When the BaNiTeO₆ (0001) surface (P312, no. 149) is calculated with HSE06, as a correction to r²SCAN+U (remark: a learned potential puts a cut that couldn't be used 0.21 J/m² lower), the electron affinity by HSE06 is 1.67 eV and the ionisation energy by HSE06 is 4.82 eV.
When the LaY₃Sc₄O₁₂ (121̄) surface (Pm, no. 6) is calculated with HSE06, as a correction to r²SCAN, the electron affinity by HSE06 is 1.07 eV and the ionisation energy by HSE06 is 7.25 eV.
We ran HSE06, as a correction to r²SCAN on the α-SrSiO₃ (101̄) surface (C2/c, no. 15) and found that its electron affinity by HSE06 is 1.58 eV and its ionisation energy by HSE06 at the most stable face is 7.99 eV.
We ran HSE06, as a correction to r²SCAN on the (101̄) surface of two-layer pseudowollastonite (CaSiO₃) (C2/c, no. 15) and found that its electron affinity by HSE06 is 1.99 eV and its ionisation energy by HSE06 is 8.54 eV.